DFT results

| formula | space group | functional | remark | formation energy [eV/atom] |
|---|---|---|---|---|
| YAu4In | #216 | PET-OMat-S (machine-learned potential) | - | -0.47 |
| Ga2PF | #160 | rSCAN | doubtful: it includes the strain energy of another functional's geometry | -1.08 |
| PbMgS2 | #156 | PBEsol | - | -0.96 |
| Heusler VMn2Al | - | PBEsol | doubtful | -0.32 |
| Ni6Sn2BiSb | #25 | r²SCAN | - | -0.04 |
| KAlF4 | #119 | PBE+SOC | doubtful: it includes the strain energy of another functional's geometry | -3.33 |
| ordered Sn0.5Ge0.5 | #194 | revTPSS | doubtful: it relaxed to a cell whose proportions differ from the given one's by over 8% | 0.08 |
| IrAu3N | Pm-3m | revPBE | - | 1.21 |
| BeAl | #166 | LDA | - | 0.27 |
| WTiSe2Te2 | P-6m2 | LDA | doubtful: it includes the strain energy of another functional's geometry | -0.53 |
| BaPtIn | #187 | LAK | doubtful: it includes the strain energy of another functional's geometry | -0.75 |
| TaMoCo6 | #123 | PBE | - | -0.13 |
| Au2AgSn | #187 | SevenNet-l3i5 (machine-learned potential) | - | 0.01 |
| SnMgS2 | #99 | PBE+D2 | doubtful: it includes the strain energy of another functional's geometry | -0.71 |
| Au4InSn | #146 | PBEsol | - | -0.10 |
| Si2As3PO14 | #1 | PBEsol | - | -1.77 |
| SnAsO3 | #225 | SevenNet-l3i5 (machine-learned potential) | - | -0.88 |
| Nb2TaMoP4 | #187 | PW91 | doubtful: it includes the strain energy of another functional's geometry | -0.91 |
| VRuN | #119 | AM05 | doubtful: it includes the strain energy of another functional's geometry | -0.49 |
| Ti3MoSi4 | Pmmm | r²SCAN | - | -0.42 |
| Li2KInF6 | Fm-3m | LDA | doubtful: it includes the strain energy of another functional's geometry | -2.66 |
| Ba2BiTaO6 | #123 | MS2 | doubtful: it includes the strain energy of another functional's geometry | -2.54 |
| ordered AgGa1.5Al1.5 | #115 | PBEsol | - | 0.03 |
| Al2AsBi | #156 | PBE | - | -0.14 |
| ordered RbAuI1.5Cl1.5 | #42 | PBE | - | -0.93 |
| ordered In0.6Ga0.4P0.6As0.4 | #44 | PBEsol | - | -0.24 |
| YInAl2N4 | P2/m | PET-MAD-S 1.6 (machine-learned potential) | - | -1.06 |
| W3Nb3Co7 | #160 | PBEsol | - | -0.15 |
| Ta3NbO10 | Pm | PBE | - | -2.81 |
| HfTa3O8 | Cmmm | SevenNet-l3i5 (machine-learned potential) | - | -2.62 |
| ordered YSc2.5Al0.5N4 | #21 | PBEsol | - | -1.82 |
| FeNbO4 | #119 | TPSS | not the ground state; doubtful: it includes the strain energy of another functional's geometry | -1.89 |